Calculated properties

| Crystal | Symmetry | System | Method | Remark | Result | lab value |
|---|---|---|---|---|---|---|
| AuLaOS | #67 | - | r²SCAN | - | heat of formation -2.22 eV atom⁻¹ | - |
| manganese aluminum (MnAl) | #221 | +2% (111) biaxial strain | HSE | - | average DOS within approximately ±0.2 eV of the Fermi level 0.317 states/eV per atom; DOS spin polarization near EF -57.78 %; highest spin magnetic moment among all atomic sites 3.939 Bohr magnetons; total energy per atom referenced to zero strain 9.984 meV atom⁻¹; average of the two in-plane principal stresses (tension taken as positive) 5.149 GPa | unstrained MnAl (τ, P4/mmm): ordered moment = 1.94 μB (for Mn) |
| InPd2Zn | #225 | - | PET-OMAD-S (machine-learned potential) | - | atomic volume 15.5 Å3/atom | - |
| CaLa2Pt3 | #123 | - | HISS | - | atomic volume 23.6 Å3/atom | - |
| Pb7STe6 | #166 | - | r²SCAN+rVV10+SOC | doubtful: the gap is so narrow that the bands may be crossed or inverted | calculated smallest direct gap 0.099 eV | - |
| CdSSe2Zn2 | #8 | - | r²SCAN+D3(BJ)-ATM | - | calculated smallest direct gap 1.572 eV | - |
| Ta4Si3GeS4 | I-42m | - | r²SCAN+rVV10 | - | calculated band-gap energy 0.00 eV | - |
| HgSc2Se2Te2 | #5 | +1.5% (001) biaxial strain | r²SCAN0 | - | calculated band-gap energy 2.64 eV | - |
| Cl6Na2SnSr | #146 | - | GGA-PBEsol | - | bulk modulus B0 23 GPa | - |
| Pt2Se5TeZr | #8 | - | DSH+SOC | - | calculated band-gap energy 0.67 eV | - |
| CuGeP2 | #122 | - | PET-MAD-S 1.6 (machine-learned potential) | without LO-TO splitting | highest phonon wavenumber at q = 0 (without LO–TO splitting) 342 1/cm | - |
| AlIn4P2Sb3 | #8 | +1% (001) biaxial strain | GGA-PBEsol | without LO-TO splitting | highest phonon wavenumber at q = 0 (without LO–TO splitting) 397 1/cm | - |
| MgZr3As | Pm-3m | - | GGA-PBEsol | - | VRH Poisson's ratio 0.306; longitudinal wave velocity of the polycrystalline aggregate 5.430 km/s; speed of sound (shear waves, polycrystal) 2.870 km/s; elastic Debye temperature θD 327.2 K | - |
| Ba2AgCuTe2F2 | P-4m2 | - | r²SCAN | - | relative permittivity εr (electronic contribution, averaged over directions) 5.885; mean long-wavelength refractive index 2.426 | - |
| V3W5 | #229 | constrained to the Nb3W5 lattice | DFT-LDA | - | average DOS within approximately ±0.2 eV of the Fermi level 0.627 states/eV per atom | - |
| AgAuEu2Mg4 | #38 | - | GGA-PBEsol | - | heat of formation -0.37 eV atom⁻¹ | - |